Simulation summary

* surface step CH3CCCCH2(ads) → CH3CC(ads) + CH2C(ads) on Al/Rh-terminated RhAl(110) with a preadsorbed AlCl coverage of 4.9 nm⁻², surface cell area 1.01 nm²: harmonic transition-state theory on RPBE//rev-vdW-DF2 log10 of the site-normalized backward rate constant in s⁻¹ at unit coverages, 300 °C 4.3
* B_i near the SiO2/Si3N4 interface, 1.1 Å into the amorphous Si3N4 from interface 2, bonded to 1 N + 2 O at charge +3, bonded to 1 N + 1 O + 1 Si at charge -1: TASK (remark: one site in one model; a metastable level in HSE06; the glass itself may hold the carrier; includes a wider rearrangement of the stack; its rebonding leaves an atom further out short of a bond; the defect moves or rebonds away from this site; the same calculation in HSE06 missed its lab check) ε(+2/+1) − E_VBM, a-Si3N4 0.07 eV
* amorphous HfO2 with 6.7 OH per nm², Cl atom (in AlCl2; bonded to Al) of the adsorbed product of the step O-H* + AlCl3 → O-AlCl2* + HCl, coverage 0.84 per nm²: PBEsol ΔSCF on r2SCAN+rVV10 geometries (remark: its lab check passed, but had no case like this; one small patch, and a learned potential made the glass; the product may have lower forms) binding energy E_b of the chlorine 2p3/2 level with respect to the vacuum level of the surface without adsorbates (calibrated to one measured line) 203.51 eV
* the gas-phase silylation GeH4 + Si2Cl6 → GeH3SiCl3 + SiHCl3: transition-state theory with Eckart tunneling on PBE0-D3(BJ)//ωB97X-D3(BJ) (remark: not checked against measurements) log10(k_∞/cm³ molecule⁻¹ s⁻¹) at 100 °C -49.4, log10(k_∞/cm³ molecule⁻¹ s⁻¹) at 200 °C -41.8, log10(k_∞/cm³ molecule⁻¹ s⁻¹) at 300 °C -36.7, log10(k_∞/cm³ molecule⁻¹ s⁻¹) at 400 °C -33.2
* interstitial H in amorphous In2O3 (in cells of 150 atoms), mean over sites: r²SCAN (remark: a learned potential made the glass; not checked against measurements; leaves out levels buried in the valence band, so may be too shallow; some of its traps are shallow in r2SCAN, and may ionise in a larger cell) occupied KS defect state energy referenced to the conduction-band minimum in the -1 charge state, as OH beside two trapped electrons 0.04 eV
* 4H-carborundum, vacant C site adjacent to a substitutional O impurity at the C site (Va_C–O_C), on a hexagonal C lattice site and a quasi-cubic C lattice site, respectively, total spin moment 0 μB in the +2 charge state and 1 μB in the +1 charge state: r²SCAN (remark: this method missed its lab check) (+2/+1) level relative to the valence band maximum 0.86 eV, (+2/+1) level's depth below the conduction band minimum 1.75 eV
* Ru in P63/mmc, dissolved Ca: r²SCAN (remark: this method missed its lab check on differences between solutes) equilibrium activation energy for diffusion by the vacancy mechanism, relative to its most stable site 4.28 eV
* added hydrogen atom in amorphous Ta50Si20N30, single structural model, most stable position, neighboring tantalum atoms at 1.91, 1.97, 2.00 and 2.05 Å, no zero-point correction: RPBE on rescaled r2SCAN geometries (remark: not checked against measurements; a learned potential made the glass) solution energy E_sol at the lowest-energy site (per atom, referenced to H2 gas) 0.04 eV
* the aqueous cleavage of the Si-O bond of Si(OSiH3)F2-OSiH3 (a cluster model of SiO2) by HF2⁻, 1 further explicit water, etchant at 1 mol/L, associative path: LC-ωPBE-D3(BJ)/SMD//B3LYP-D4 (remark: this method missed its lab check; with so few waters the separated reactants lie too high, so the etchant seems too reactive) complexation free energy at 25 °C (reactant complex minus separated reactants) 26.5 kJ mol⁻¹, free energy of the Si–F bond-forming transition state TS1 relative to the isolated reactants at 25 °C 29.0 kJ mol⁻¹, relative free energy ΔG of the adduct IM1 at 25 °C (separated reactants taken as zero) 7.9 kJ mol⁻¹, ΔG‡(TS2) with respect to the separated reactants for Si–O bond formation at 25 °C 33.7 kJ mol⁻¹, ΔG of the second intermediate vs. separated reactants (adduct, 25 °C) 32.5 kJ mol⁻¹, Gibbs energy ΔG at 25 °C of the third TS referenced to the separated reactants (Si–O bond rupture accompanied by 2 hydrogen transfers) 46.5 kJ mol⁻¹
* otherwise H-covered Si(001)-2×1 with a top layer of Ge, band of the symmetric Ge-Si stretch of SiH2 bonded to two Ge (one mode per cell) at the reacting site before the step SiH2* → Si* + H2(g) (bridging the two atoms of one dimer (Ge and Ge)), cell area 2.4 nm²: PBEsol harm. freq. 389 1/cm
* N(CH3)3 at Al-terminated ZrAl3(110) (D0₂₃ phase): rev-vdW-DF2 (remark: this method missed its lab check on binding energies) harmonic Gibbs free energy of adsorption at 10 Pa and 200 °C 0.13 eV, harmonic Gibbs free energy of adsorption at 10 Pa and 300 °C 0.38 eV, harmonic Gibbs free energy of adsorption at 10 Pa and 400 °C 0.62 eV
* alpha-quartz silicon(IV) oxide in #154, substitutional S impurity at the O site adjacent to a substitutional Ge impurity at the Si site (S_O–Ge_Si), charge +1, spin 1/2, about C1 symmetry, nucleus: O with 2 Si at 1.62 Å, 2.88 Å from the atom with the most spin: HSE06 a_iso(¹⁷O) -11.8 MHz, anisotropic ¹⁷O hyperfine coupling constant b (A∥ = a + 2b) -4.69 MHz, ¹⁷O quadrupolar coupling constant C_Q -5.22 MHz, asymmetry parameter η 0.30, Voronoi spin population of the atom 0.028 electrons, l = 0 projected spin population in the atom's PAW sphere 0.002 electrons
* a 6-atom Mo cluster on bare monoclinic ZrO2(-111), lowest flat-lying form: r2SCAN+rVV10 shortest Mo-Mo distance in the cluster 2.12 angstrom, shortest distance to a surface O atom 2.04 angstrom, Q_Bader of the cluster 0.93 e, Σm_Hirshfeld over the cluster atoms (spin only) 0.1 μ_B, energy to detach the cluster from the support with its shape held frozen (positive if bound) 7.98 eV
* amorphous indium-gallium oxide (1:5 In:Ga), O atom (neighbours Ga at 1.80 Å (which has 4 O), Ga at 1.90 Å (5 O), In at 2.18 Å (6 O)), pristine, quenched model 4, 1 eV broadening, energies calibrated against the measured ZnO peak: r2SCAN with half a core hole (remark: such values missed their lab check; a learned potential made the glass) O K-edge absorption threshold (taken at a cross-section of 0.25 Mb) 532.97 eV, spectral centroid E_c of the oxygen K-edge absorption in the range 528 to 548 eV 539.07 eV, O K-edge XANES peak energy (peak 1 of 2) 535.5 eV, photon energy of O K-edge absorption peak 2 of 2 542.0 eV
* reaction Ir(Me-amd)(CO)2* → Ir(Me-amd)(CO)* + CO* on Ir(111) precovered with 5.6 CO per nm², 1.61 nm² cell, Me-amd: N,N'-dimethylacetamidinate: rev-vdW-DF2 (remark: the barrier may be too high, as the path starts above the reactants' lowest state) TS Ir···C distance (bond cleavage) 2.28 angstrom, imaginary frequency of the transition state (magnitude, rigid slab) 74 1/cm, total net Bader charge of the adsorbed species in the TS geometry 0.02 e, zero-point energy correction to the forward activation energy -0.04 eV
* oxidative attack of aqueous HO2⁻ on the Si–Ge bond of the Si(GeH3)(OH)F–GeH3 cluster model of SiGe, reactants plus 3 explicit H2O, etchant conc. 1 M, multistep oxidative route: ωB97M-V/SMD//B3LYP-D4 (remark: this method missed its lab check; the change with temperature is unreliable; ωB97M-V's barriers for Ge and SiGe are far above those from measured etch rates) overall free-energy barrier ΔG‡ (80 °C, largest climb from the reactants or any earlier minimum) 45.6 kJ mol⁻¹, log10 of the per-bond transition state theory rate in s⁻¹ at 80 °C in 1 M etchant 6.1
* HfC in Fm-3m, dissolved Ca, rich limits set by the pure elements or spontaneous vacancies, ignoring other compounds: PBEsol on r2SCAN geometries (remark: the same calculation in r2SCAN missed its lab check; this route is in doubt) Hf-rich equilibrium activation enthalpy of diffusion via V_Hf, with its most stable site as the zero of energy 11.78 eV, Q (V_Hf mechanism, equilibrium, C-rich, from the most stable site) 10.56 eV
* nickel monoaluminide in #221, Ca in solid solution, element-rich limits at μ_i = μ_i(pure element) or where a vacancy formation energy reaches zero, other compounds neglected: PBEsol on r2SCAN geometries (remark: the same calculation in r2SCAN missed its lab check) Q (V_Al mechanism, equilibrium, Ni-rich, from the most stable site) 2.57 eV, Al-rich equilibrium activation enthalpy of diffusion via V_Al, with its most stable site as the zero of energy 3.69 eV
* amorphous hydrogenated silicon carbonitride (a-SiCN:H) containing 21 at.% hydrogen (Si46N32C26H28 model), one Ne atom, at one cell's bottleneck, in a ring of 10 Si, 7 C and 3 N atoms, centred 1.83 Å from the nearest atom of the undisturbed glass, closest contact Ne to H 1.97 Å: r2SCAN+rVV10 (remark: the glass is a bond-switching model) site-to-site jump distance across the barrier 5.0 angstrom, largest net atomic displacement in the glass network on barrier crossing 0.1 angstrom, activation energy for that single hop out of the shallower well (coarser computational settings) 0.33 eV, ΔE‡ for that one hop from the deeper to the shallower site (coarser settings) 0.34 eV
* molybdenum hemicarbide in #60, F interstitial defect (F_i), P_HF = P_H2 = 1 bar, solid solution only, compounds not considered: r²SCAN (remark: not checked against measurements) log₁₀ solubility of F (F/host atomic ratio) at 100 °C -46.0, log₁₀ solubility of F (F/host atomic ratio) at 400 °C -27.5, log₁₀ solubility of F (F/host atomic ratio) at 800 °C -18.8
* Zn2SnO4 (P4122) containing 7.7×10²⁰ cm⁻³ substitutional In on Zn sites (3.12% site fraction), neutral impurity under periodic boundary conditions, site surrounded by 6 O, site-symmetry group 2, cell held at the undoped r2SCAN lattice, without spin-orbit coupling: r²SCAN (remark: not checked against measurements; another form is close in energy, and other methods may prefer it) Fermi-surface band velocity as a fraction of the undoped band's, corrected for folding by the dopant superlattice 1, spectral weight of the unfolded band at the Fermi surface 99 %, In character of the band at the Fermi surface 2.1 %, Fermi-surface band character from the original atom on the dopant site, before substitution 0.6 %
* antipolar orthorhombic Pbca HfO2 with an yttrium cation fraction of 6.25% and a compensating oxygen-vacancy concentration of 1.56% of O sites, in-plane lattice fixed to the polar phase's (001) plane at -3% biaxial strain, most stable orientation of this phase, one Hf30Y2O63 special quasirandom structure: PBEsol (remark: not checked against measurements) energy relative to the polar orthorhombic Pca2_1 film -77.7 meV per formula unit
* wurtzite aluminium nitride in #186, substitutional Ti impurity at the Al site (Ti_Al), charge -1, spin 1, about C3v symmetry, nucleus: N with 4 Al at 1.89 Å, 4.26 Å from the atom with the most spin, mean of 6 alike: PBEsol on HSE06 geometries ¹⁴N isotropic hyperfine coupling constant 0.77 MHz, ¹⁴N dipolar HFCC A_dip (A∥ = A_iso + 2A_dip) 0.08 MHz, C_Q(¹⁴N) -0.16 MHz, Voronoi spin population of the atom 0.003 electrons
* α-aluminum(III) oxide in #167, substitutional Hf impurity at the Al site adjacent to a substitutional Hf impurity at the Al site (Hf_Al–Hf_Al), charge +1, spin 1/2, about D3 symmetry, nucleus: O with 2 Al at 1.87 Å and 2 Hf at 2.15 Å, 2.15 Å from the atom with the most spin, mean of 3 alike: PBEsol on HSE06 geometries a_iso(¹⁷O) -8.72 MHz, anisotropic ¹⁷O hyperfine coupling constant b (A∥ = a + 2b) -5.15 MHz, ¹⁷O quadrupolar coupling constant C_Q -2.66 MHz, Voronoi spin population of the atom 0.055 electrons
* amorphous SiO2 on amorphous InGaZnO4, O atom (bonded to 2 Si at 1.60 to 1.63 Å with an angle of 158°; 4.6 Å from the defect's centre; 1.3 Å into the amorphous SiO2 from the interface) at an O vacancy with added F (charge +1; 5.7 Å into the amorphous SiO2 from the interface) in a stack: PBEsol ΔSCF on HSE06 geometries (remark: atoms' shifts narrowly missed their lab check; one small model of the interface) O 1s BE shift vs. the same atom without the defect 2.23 eV, ΔE_B^initial(O 1s) vs. the same atom without the defect 1.50 eV, final-state contribution to the O 1s core-level shift relative to the same atom without the defect 0.73 eV
* the reaction Rh(EtCp)* → Rh* + (EtCp)* on Rh(211): harmonic transition-state theory on RPBE//rev-vdW-DF2 (remark: an adsorbate's ring lies on the surface, and has nearly left its metal; an earlier saddle may be higher) log10 k_fwd (s⁻¹) at 200 °C 5.7, log10 k_fwd (s⁻¹) at 300 °C 6.9, log10 k_fwd (s⁻¹) at 400 °C 7.8
* amorphous indium-zinc oxide (2:1 In:Zn), In atom (bonded to 5 O; to 6 O without the defect; 2.46 Å from the defect) at an O vacancy holding one H (charge +1; as H on metal; the missing O was bonded to 3 In and 1 Zn; nearest metals In at 2.1 Å, In at 2.2 Å, In at 2.5 Å, Zn at 2.7 Å and In at 3.6 Å): HSE06 on r2SCAN geometries (remark: such values missed their lab check, which had only other elements; a learned potential made the glass; includes a lasting rearrangement of the glass; the sign means little, as η is near 1) ¹¹⁵In NQCC (C_Q) -211 MHz
* tetragonal (P4mm) KNbO3(001) sandwiched between short-circuited Pt(001) electrodes, N = 16 cation planes, terminations NbO2 (bottom) and KO (top), Pt electrodes, fcc, in-plane lattice set by the film, sharp interfaces, single domain, P toward the top interface: r2SCAN+rVV10 (remark: not checked against measurements; a band edge is near the Fermi level in r2SCAN+rVV10, so carriers may spill into the film) out-of-plane polarization at the film center normalized to the bulk value 99 %
* reaction Ni(CH2CHCH2)(Cp)* → Ni(CH2CHCH2)* + (Cp)* on Al-terminated Ni2Al3(10-11): rev-vdW-DF2 (remark: this method missed its lab check; DFT didn't follow the whole path) E_TS − E_IS, with the adsorbed reactant as initial state 0.53 eV, saddle-point energy with respect to the gaseous reactant -0.63 eV
* added boron atom in amorphous WN, zero-point energy omitted, average of the model structures: RPBE on rescaled r2SCAN geometries (remark: not checked against measurements; a most stable site has a host atom moved to another place, and a lower one may have been missed; one hop may have a higher saddle; an unconverged hop may be higher; for H in metallic glasses such barriers are mostly above the measured ones; a learned potential made the glass) diffusion barrier 2.99 eV
* the reaction NiCp(NO)* → Ni(NO)* + (Cp)* on Ni/Si-terminated NiSi(010) (axes b < a < c): rev-vdW-DF2 (remark: this method puts whole depositions too far uphill) reaction energy relative to isolated adsorbed species, without coadsorbate interactions -0.49 eV
* fluorinated w-ZnO(10-10), 11.9 F nm⁻², surface Zn atom (bonded to 2 O and F, and to I of the adsorbate; 1.1 Å below the adsorbate-free surface's top heavy atom) beside reacted SiH2I2 (split into FH2ISi (with F from the slab, with no bond to the surface) and I (on Zn)), surface concentration Γ = 0.75 nm⁻²: r2SCAN ΔSCF on r2SCAN+rVV10 geometries (remark: its lab check passed, but had no case like this; the surface is metastable, as it has a lower form; other products may be lower) Zn 2p3/2 chemical shift referenced to the substrate's own Zn 2p3/2 line 0.25 eV, Zn 2p3/2 BE shift from the substrate line (initial-state part only) 0.05 eV, final-state relaxation term in BE(Zn 2p3/2) − BE(substrate Zn 2p3/2) 0.20 eV